1. orthorhombic TiMo in Pmmn, no. 59, neutral titanium on the molybdenum site (Ti_Mo) (8-fold site), calculated in a cell of 32 atoms: DFT (PBEsol) DOS near E_F (about ±0.4 eV) 1.104 states/eV per atom
2. L10 VIr in P4/mmm, no. 123, iridium-site lead (Pb_Ir), site fraction 1/16: HSEsol DOS near E_F (about ±0.4 eV) 0.554 states/eV per atom
3. tetragonal Nb3In in P4/mmm, no. 123, neutral indium vacancy (V_In), calculated in a cell of 32 atoms: DFT (PBEsol) DOS near E_F (about ±0.4 eV) 0.694 states/eV per atom
4. hexagonal Ba2Au2SnAs in P-6m2, no. 187, arsenic-site gallium (Ga_As), site fraction 1/4: DFT (PBEsol) DOS near E_F (about ±0.4 eV) 0.578 states/eV per atom
5. hexagonal ScAl2B6 in P6/mmm, no. 191, neutral aluminum on the boron site (Al_B), calculated in a cell of 54 atoms: optB88-vdW DOS near E_F (about ±0.4 eV) 0.165 states/eV per atom
6. orthorhombic TiHf2NbO8 in Cmm2, no. 35, neutral hafnium vacancy (V_Hf) (site 1 of 2), calculated in a cell of 24 atoms: OFR2 (remark: doubtful: a missing or small moment may come from starting with too little spin, or none) DOS near E_F (about ±0.4 eV) 0.371 states/eV per atom, total spin moment per cell 0.000 μB, maximum spin magnetic moment on a single atom 0.000 μB
7. monoclinic TiMo2S6 in Cm, no. 8, molybdenum-site vanadium (site 2 of 2), site fraction 1/6: HSE06+D3(BJ) DOS near E_F (about ±0.4 eV) 0.114 states/eV per atom, near-E_F spin polarization -2.27 %, total spin moment per cell 1 μB, maximum spin magnetic moment on a single atom 0.991 μB
8. hexagonal Zr3CN2 in P-6m2, no. 187, nitrogen-site phosphorus (P_N) (site 1 of 2), site fraction 1/12: hybrid DFT (HSE06) (remark: doubtful: the average over energy may be far from the value at the Fermi level itself, and can even change the other way) DOS near E_F (about ±0.4 eV) 0.217 states/eV per atom